First-principles data

Q: What does r²SCAN give for Ba2LaV2O7 (space group I4/mmm, tetragonal)?
A: The volume is 13.6 Å³/atom.

Q: What does HSE give for Sr15Ti16SnO48 (space group Fmm2)?
A: The energy of formation is -3.21 eV/atom.

Q: What does r²SCAN+rVV10 give for Sr3Hf4Zn10 (space group P-6m2, hexagonal)?
A: The density is 7.10 g/cm³, the energy above competing phases is 9 meV/atom, the cohesive energy is 3.16 eV/atom and the states at Fermi level is 0.49 per eV per atom.

Task: estimate the GGA-PBEsol result for Zr7N8 (space group Fm-3m, cubic).
Answer: volume 12.4 Å³/atom

Task: estimate the r²SCAN result for the (111) surface of Al4HfCSe6 (space group F-43m).
Answer: surface energy 0.75 J/m2

Task: estimate the r²SCAN result for ErTmAu2 (space group Amm2, orthorhombic).
Answer: density 13.37 g/cm³, energy above competing phases 0 meV/atom and states at Fermi level 0.66 per eV per atom

Q: What does r²SCAN give for the (010) surface of wolframite-type GaTaO4 (space group P2/c)?
A: The ionization energy is 7.65 eV.

Q: What does r²SCAN give for In5Se(20-1) (space group C2/m, monoclinic)?
A: The adsorption energy of whole CO2 in r2SCAN is -0.12 eV.

Q: What does r²SCAN give for Zr2VAl3 (space group Cmcm, orthorhombic)?
A: The mean energy of a set of vacancies is 2.69 eV.

Task: estimate the the study of adsorption in HSE06 (starting from r²SCAN's structures) result for the (10-10) surface of Zr5CSb3 (space group P63/mcm).
Answer: adsorption energy of H by HSE06 -0.98 eV

Q: What does r²SCAN give for PtHg2 (space group P4/mmm, tetragonal)?
A: The energy of formation is -0.11 eV/atom.
Experiment gives PtHg2 (P4/mmm) a formation enthalpy of -5.5 kcal/mol.

Task: estimate the r²SCAN result for thortveitite-type cadmium pyrovanadate.
Answer: shear modulus 30 GPa and Young's modulus 81 GPa

Task: estimate the r²SCAN result for ReCoSi (space group Pnma, orthorhombic).
Answer: density 12.63 g/cm³, energy above competing phases 55 meV/atom, cohesive energy 5.91 eV/atom and states at Fermi level 0.52 per eV per atom

Q: What does r²SCAN+rVV10 give for RaCl2 (radium chloride) (space group Pnma, orthorhombic)?
A: The density is 5.29 g/cm³, the energy above competing phases is -288 meV/atom and the cohesive energy is 4.40 eV/atom.
As measured, it has a density of 4.91 g/cm³.

Task: estimate the r²SCAN result for Sr3Sc4O9(10-17) (space group R3, rhombohedral).
Answer: surface energy 1.24 J/m2

Task: estimate the r²SCAN result for Nb2Mo2C3 (space group C2/m, monoclinic).
Answer: energy of formation -0.39 eV/atom